Simulation summary

AlB5N6 (R3), C substituting for N (site 2 of 4), 1 in 24 by PBEsol => total spin moment m$_s$ of the cell 1 Bohr magnetons, largest on-site spin moment 0.294 Bohr magnetons